Sr4Pd3Si in Pmm2, No. 25; r²SCAN; absorption of a small sphere in water (400 to 700 nm): 25 μm²/μm³; absorption of a small sphere in water (700 to 1350 nm): 7.7 μm²/μm³
Sr5Zn4Al in P4/mmm, No. 123; r²SCAN; absorption of a small sphere in water (400 to 700 nm): 34 μm²/μm³; absorption of a small sphere in water (700 to 1350 nm): 7.6 μm²/μm³